Crystal	Space group	Theory	Remark	Mixing energy relative to La₂Zn₂GeSn and La₂Zn₂GeIn in the P6̄m2 structure [meV atom⁻¹]
La4Zn4Ge2InSn	Imm2	HSE12s	doubtful: the cell and its end members may not have kept one structure	2.694